DFT results

Compound & Case & Method & Length of the new Si-Si bond in the product [Å] \\
\hline
Si(110) with all other surface sites terminated by H & reaction SiCl3* + H* → SiCl2* + HCl(g) (elimination from an adsorbed fragment; the group's Cl leaves with the other site's H, and its Si atom bonds to that site) at two bonded surface atoms (Si-SiCl3 and Si-H), 1.25 nm² cell & r2SCAN+rVV10 & 2.34 \\